DFT results

interstitially incorporated Ca in amorphous AlN, charge state 0, averaged over the lowest-energy site in each cell | r2SCAN meta-GGA (remark: this method missed its lab check; a learned potential made the glass) | distance from Ca to its nearest atom 2.28 Å